Computed values

| Crystal | Space group | Method | Remark | Result |
|---|---|---|---|---|
| IrRuSe4 | Pnma | r2SCAN | - | net magnetic moment μ 0.00 μB/atom |
| La3Th3PaO13 | R3 | r2SCAN, quasi-harmonic to first order | - | mean linear thermal expansion coefficient at room temperature from r2SCAN 8.6 10⁻⁶/K; r2SCAN average linear TEC in the range 300–1000 K 9.5 10⁻⁶/K; thermodynamic Gruneisen parameter γth at room temperature from the r2SCAN meta-GGA 1.88; (∂P/∂T)_V at room temperature (r2SCAN) 4.16 MPa/K |
| CeVO4 | C2/m | HSE06 | the magnetic order is undecided | net magnetic moment μ 0.17 μB/atom |
| ZnB4Sb3 | P1 | r2SCAN+rVV10 | - | atomic volume 17.6 Å^3/atom |